La2Mn2Si2O (space group P42/nmc); DFT-r2SCAN; formation energy: -1.2 eV/atom
tetragonal LiCa$_{4}$Sb$_{3}$O (space group I4/mcm); DFT-HSE06; calculated band gap: 0.6 eV